Simulation summary

* α-quartz SiO2, oxygen–silicon divacancy, charge +1, spin 1/2, about C1 symmetry, nucleus: Si with 4 O at 1.58 to 1.89 Å, 2.84 Å from the atom with the most spin: r2SCAN on HSE06 geometries (remark: this charge is never the stable one; the isotropic part lacks core polarization) ²⁹Si a_iso 13.3 MHz, anisotropic HF interaction constant b for ²⁹Si (defined by A∥ = a + 2b) -1.01 MHz
* β-Si3N4, complex of a substitutional O impurity at the N site and a missing N atom, charge +1, spin 1/2, on the N site with 3 Si at a mean 1.73 Å and the N site with 3 Si at a mean 1.74 Å, about Cs symmetry, nucleus: Si with 3 N at 1.71 Å, 2.51 Å from the atom with the most spin: HSE06 (remark: this charge is never the stable one; the isotropic part lacks core polarization) ²⁹Si a_iso -268 MHz, anisotropic HF interaction constant b for ²⁹Si (defined by A∥ = a + 2b) -27.3 MHz
* diamond cubic Si (space group Fd-3m), vacancy of Si, charge +1, spin 1/2, about D2d symmetry, nucleus: Si with 4 Si at 2.35 to 2.41 Å, 3.95 Å from the atom with the most spin, mean of 4 alike: r2SCAN on HSE06 geometries (remark: the ground state is unsure; may not be the lowest state of this charge; not fully relaxed; not the lowest state that a search found; the isotropic part lacks core polarization) ²⁹Si a_iso -5.78 MHz, anisotropic HF interaction constant b for ²⁹Si (defined by A∥ = a + 2b) -1.03 MHz
* 4H-SiC, complex of a substitutional As impurity at the Si site and a missing C atom, 4H polytype, charge +2, spin 1/2, on the hexagonal site of C and the hexagonal site of Si, about C3v symmetry, nucleus: Si with 4 C at 1.87 to 1.93 Å, 5.33 Å from the atom with the most spin, mean of 6 alike: DD-PBE0 on HSE06 geometries (remark: the isotropic part lacks core polarization) ²⁹Si a_iso -3.63 MHz, anisotropic HF interaction constant b for ²⁹Si (defined by A∥ = a + 2b) -0.24 MHz
* Si2N2O (space group Cmc21), C on N's site next to a vacancy of O, charge 0, spin 1/2, about C1 symmetry, nucleus: Si with 3 N at 1.74 to 1.76 Å, 3.9 Å from the atom with the most spin: r2SCAN on HSE06 geometries (remark: the isotropic part lacks core polarization) ²⁹Si a_iso -34.8 MHz, anisotropic HF interaction constant b for ²⁹Si (defined by A∥ = a + 2b) -2.80 MHz